Calculated properties

| Crystal | Symmetry | System | Functional | Result |
|---|---|---|---|---|
| NbWS3Se | - | sheet | r2SCAN meta-GGA | DOS within ~0.4 eV of E$_F$ 0.397 states/eV per atom |
| TiIrP (10$\bar{1}$0) | P$\bar{6}$2m | 16.1 Å thick | r2SCAN meta-GGA | work function φ 4.0 eV |